4H-SiC (P63mc) with Ga on 1.56% of the C sites (7.6×10²⁰ cm⁻³), periodic array of neutral dopants, site beside 4 Si (hexagonal), at the undoped r2SCAN lattice, site symmetry 3m, no spin-orbit coupling; LAK on r2SCAN geometries (remark: not checked against measurements; another form is close in energy, and other methods may prefer it); theoretical average majority-spin in-gap impurity band energy relative to the VBM 0.85 eV; theoretical lower edge of the spin-up (majority) impurity band in the bandgap relative to E_V 0.60 eV; theoretical top of the spin-up (majority) in-gap impurity band, referenced to the valence band top 1.09 eV; filling fraction of the dopant-induced majority-spin band in the gap 100 %; dopant (Ga) contribution to the spin-majority defect band in the gap 30 %; proportion of the impurity-induced majority-spin gap states on the gallium atom's nearest neighbours 24 %
boron-doped 4H-SiC (P6_3mc) with [B_C] = 3.8×10²⁰ cm⁻³ (0.781% of that sublattice), periodic array of neutral dopants, site beside 4 Si (quasi-cubic), at the undoped r2SCAN lattice, site symmetry 3m, no spin-orbit coupling; LAK on r2SCAN geometries (remark: not checked against measurements; another form is close in energy, and other methods may prefer it; its carriers are neither clearly free nor bound; the valence band edge is ill-defined); theoretical average majority-spin in-gap impurity band energy relative to the VBM 0.06 eV; theoretical lower edge of the spin-up (majority) impurity band in the bandgap relative to E_V -0.10 eV; theoretical top of the spin-up (majority) in-gap impurity band, referenced to the valence band top 0.15 eV; filling fraction of the dopant-induced majority-spin band in the gap 85 %; dopant (B) contribution to the spin-majority defect band in the gap 13 %; proportion of the impurity-induced majority-spin gap states on the boron atom's nearest neighbours 13 %
3.0×10²¹ cm⁻³ B-doped SiC (polytype 4H, P63mc, C-site dopant fraction 6.25%), periodic array of neutral dopants, site beside 4 Si (quasi-cubic), at the undoped r2SCAN lattice, site symmetry 3m, no spin-orbit coupling; LAK on r2SCAN geometries (remark: not checked against measurements; another form is close in energy, and other methods may prefer it; its carriers are neither clearly free nor bound; the valence band edge is ill-defined); theoretical average majority-spin in-gap impurity band energy relative to the VBM 0.08 eV; theoretical lower edge of the spin-up (majority) impurity band in the bandgap relative to E_V -0.32 eV; theoretical top of the spin-up (majority) in-gap impurity band, referenced to the valence band top 0.61 eV; filling fraction of the dopant-induced majority-spin band in the gap 78 %; dopant (B) contribution to the spin-majority defect band in the gap 25 %; proportion of the impurity-induced majority-spin gap states on the boron atom's nearest neighbours 26 %
B-doped 3C-SiC (F-43m, 7.6×10²⁰ cm⁻³, 1.56% of C sites substituted), periodic array of neutral dopants, at the undoped r2SCAN lattice, no spin-orbit coupling; LAK on r2SCAN geometries (remark: not checked against measurements; its carriers are neither clearly free nor bound; the valence band edge is ill-defined); theoretical average majority-spin in-gap impurity band energy relative to the VBM 0.10 eV; theoretical lower edge of the spin-up (majority) impurity band in the bandgap relative to E_V 0.04 eV; theoretical top of the spin-up (majority) in-gap impurity band, referenced to the valence band top 0.19 eV; filling fraction of the dopant-induced majority-spin band in the gap 97 %; dopant (B) contribution to the spin-majority defect band in the gap 14 %; proportion of the impurity-induced majority-spin gap states on the boron atom's nearest neighbours 13 %
SnO2 (P42/mnm) with Mo on 6.25% of the Sn sites (1.7×10²¹ cm⁻³), periodic array of neutral dopants, at the undoped r2SCAN lattice, no spin-orbit coupling; r²SCAN (remark: not checked against measurements; dopant states pin the Fermi level, so the carrier count is an estimate); theoretical average majority-spin in-gap impurity band energy relative to the VBM 1.30 eV; theoretical lower edge of the spin-up (majority) impurity band in the bandgap relative to E_V 1.21 eV; theoretical top of the spin-up (majority) in-gap impurity band, referenced to the valence band top 1.36 eV; filling fraction of the dopant-induced majority-spin band in the gap 100 %; dopant (Mo) contribution to the spin-majority defect band in the gap 76 %; proportion of the impurity-induced majority-spin gap states on the molybdenum atom's nearest neighbours 8 %
cubic diamond (Fd-3m) with 0.781% substitution of C by N (dopant density 1.4×10²¹ cm⁻³), periodic array of neutral dopants, at the undoped r2SCAN lattice, site symmetry 3m, no spin-orbit coupling; HSE06 on r2SCAN geometries (remark: not checked against measurements); theoretical average majority-spin in-gap impurity band energy relative to the VBM 2.39 eV; theoretical lower edge of the spin-up (majority) impurity band in the bandgap relative to E_V 2.14 eV; theoretical top of the spin-up (majority) in-gap impurity band, referenced to the valence band top 2.55 eV; filling fraction of the dopant-induced majority-spin band in the gap 100 %; dopant (N) contribution to the spin-majority defect band in the gap 26 %; proportion of the impurity-induced majority-spin gap states on the nitrogen atom's nearest neighbours 48 %
aluminum-doped 4H-SiC (P6_3mc) with [Al_C] = 7.6×10²⁰ cm⁻³ (1.56% of that sublattice), periodic array of neutral dopants, site beside 4 Si (hexagonal), at the undoped r2SCAN lattice, site symmetry 3m, no spin-orbit coupling; TASK on r2SCAN geometries (remark: not checked against measurements; another form is close in energy, and other methods may prefer it); theoretical average majority-spin in-gap impurity band energy relative to the VBM 1.05 eV; theoretical lower edge of the spin-up (majority) impurity band in the bandgap relative to E_V 0.80 eV; theoretical top of the spin-up (majority) in-gap impurity band, referenced to the valence band top 1.30 eV; filling fraction of the dopant-induced majority-spin band in the gap 100 %; dopant (Al) contribution to the spin-majority defect band in the gap 20 %; proportion of the impurity-induced majority-spin gap states on the aluminum atom's nearest neighbours 29 %
hexagonal GaN (P63mc) in which Si substitutes for 1.39% of the N (dopant concentration 6.1×10²⁰ cm⁻³), periodic array of neutral dopants, at the undoped r2SCAN lattice, no spin-orbit coupling; r²SCAN (remark: not checked against measurements; the valence band edge is ill-defined); theoretical average majority-spin in-gap impurity band energy relative to the VBM 0.59 eV; theoretical lower edge of the spin-up (majority) impurity band in the bandgap relative to E_V 0.48 eV; theoretical top of the spin-up (majority) in-gap impurity band, referenced to the valence band top 0.65 eV; filling fraction of the dopant-induced majority-spin band in the gap 100 %; dopant (Si) contribution to the spin-majority defect band in the gap 21 %; proportion of the impurity-induced majority-spin gap states on the silicon atom's nearest neighbours 25 %
monoclinic β-Ga₂O₃ (C2/m) with 8.33% of the Ga atoms replaced by W (3.2×10²¹ cm⁻³), periodic array of neutral dopants, site beside 6 O, at the undoped r2SCAN lattice, site symmetry m, no spin-orbit coupling; r²SCAN (remark: not checked against measurements; dopant states pin the Fermi level, so the carrier count is an estimate); theoretical average majority-spin in-gap impurity band energy relative to the VBM 3.03 eV; theoretical lower edge of the spin-up (majority) impurity band in the bandgap relative to E_V 2.82 eV; theoretical top of the spin-up (majority) in-gap impurity band, referenced to the valence band top 3.15 eV; filling fraction of the dopant-induced majority-spin band in the gap 100 %; dopant (W) contribution to the spin-majority defect band in the gap 80 %; proportion of the impurity-induced majority-spin gap states on the tungsten atom's nearest neighbours 10 %
InGaZnO₄ (space group R3m) doped with 3.1×10²¹ cm⁻³ W on 25% of the In sites, crystal with Ga and Zn in separate layers, periodic array of neutral dopants, at the undoped r2SCAN lattice, no spin-orbit coupling; HSE06 on r2SCAN geometries (remark: not checked against measurements; dopant states pin the Fermi level, so the carrier count is an estimate); theoretical average majority-spin in-gap impurity band energy relative to the VBM 3.07 eV; theoretical lower edge of the spin-up (majority) impurity band in the bandgap relative to E_V 2.70 eV; theoretical top of the spin-up (majority) in-gap impurity band, referenced to the valence band top 3.27 eV; filling fraction of the dopant-induced majority-spin band in the gap 100 %; dopant (W) contribution to the spin-majority defect band in the gap 78 %; proportion of the impurity-induced majority-spin gap states on the tungsten atom's nearest neighbours 9 %
1.0×10²¹ cm⁻³ In-doped SiC (polytype 4H, P63mc, C-site dopant fraction 2.08%), periodic array of neutral dopants, site beside 4 Si (hexagonal), at the undoped r2SCAN lattice, site symmetry 3m, no spin-orbit coupling; HSE06 on r2SCAN geometries (remark: not checked against measurements; another form is close in energy, and other methods may prefer it); theoretical average majority-spin in-gap impurity band energy relative to the VBM 1.36 eV; theoretical lower edge of the spin-up (majority) impurity band in the bandgap relative to E_V 1.23 eV; theoretical top of the spin-up (majority) in-gap impurity band, referenced to the valence band top 1.48 eV; filling fraction of the dopant-induced majority-spin band in the gap 100 %; dopant (In) contribution to the spin-majority defect band in the gap 31 %; proportion of the impurity-induced majority-spin gap states on the indium atom's nearest neighbours 25 %